DFT results

## Nb3V3Pt2 (10-10) surface (R32), 4.0-Å-thick slab
HSE06 hybrid DFT results
calculated band-gap energy: 0.00 eV

## ordered InP0.75Sb0.25 (R3m), neutral antisite P on the Sb sublattice, 32-atom host supercell
r2SCAN meta-GGA results
calculated electronic gap between occupied and empty levels: 0.000 eV

## Ru2Al3 (I4/mmm), (110) surface, 8.7 Å film
r2SCAN meta-GGA results
surface energy: 2.21 J m-2

## Ni2AsPO8 (Imm2)
PET-OMat-S (machine-learned potential) results
maximum zone-centre phonon frequency ω_max of the modelled cell: 826.9 1/cm

## Ti2W10Al3Cu (Fmm2)
SevenNet-0 (machine-learned potential) results
E_f: -0.21 eV per atom

## Pt2Pd3Cu (110) surface (P4/mmm), 7.8-Å-thick slab
HSEsol results
remark: doubtful: it includes the strain energy of another functional's geometry
surface energy: 1.90 J m-2

## AuAg (10-10) surface (P-3m1), 9.9-Å-thick slab
r2SCAN meta-GGA results
remark: doubtful: the cells may differ in a second way, such as a distortion that only some of them made, so their differences needn't come from the stated change
workfunction: 4.76 eV

## Ti3Mo (Fm-3m)
revTPSS results
magnetic moment per atom: 0.57 μB per atom

## Au4In3Sn3 (P3m1)
PET-OMat-S (machine-learned potential) results
C44: 18.99 GPa
Poisson's ratio (Voigt–Reuss–Hill average): 0.366

## epsilon-FeSi (P213), (001) surface, 8.8 Å film
MACE-MPA-0 (machine-learned potential) results
surface energy: 2.09 J m-2

## InGa5PAs5 (P2), O atom occupying an As lattice site (site 3 of 3), 1/10 substitution
r2SCAN meta-GGA results
a-axis lattice constant: 5.656 Å
b-axis lattice constant: 5.634 Å
unit cell dimension c: 8.860 Å
mean dopant-site bond length (CN = 4): 2.187 Å
per-atom volume change ΔV/V0: -3.936 %

## Sr3B2O6 (R-3c), Ga substituting for B, 1 in 8
HSE06 hybrid DFT results
substitution energy E_sub: 3.45 eV